We ran r2SCAN+rVV10//rev-vdW-DF2 on the reaction Al(CH3CH(CH2)CH3)(acac)* → Al(CH3CH(CH2)CH3)* + acac* on Al-terminated θ-CuAl2(001) (acac: acetylacetonate) (remark: the same calculation in rev-vdW-DF2 missed its lab check; DFT didn't follow the whole path) and found that its E<sub>a</sub> from the adsorbed reactant is 0.95 eV.

We ran rev-vdW-DF2 on detachment of N(CH<sub>3</sub>)<sub>2</sub> from the Mo adatom of Mo(N(CH<sub>3</sub>)<sub>2</sub>)* on Mo(111), with N(CH<sub>3</sub>)<sub>2</sub> remaining on the surface (remark: this method missed its lab check) and found that its E<sub>a</sub> from the adsorbed reactant is 1.07 eV.

When CHCHCHCHC* → CCHCHCHC* + H* on the Si-terminated (10-11) surface of hexagonal MoSi<sub>2</sub> is calculated with RPBE//rev-vdW-DF2, the E<sub>a</sub> from the adsorbed reactant is 1.86 eV.

When the reaction C2* → 2 C* on Si/Ti-terminated C54-TiSi2(131) (axes a < b < c) is calculated with rev-vdW-DF2 (remark: this method missed its lab check; the saddle has no imaginary mode on a rigid slab; the surface itself rearranges; a much lower path may exist), the E<sub>a</sub> from the adsorbed reactant is 1.68 eV.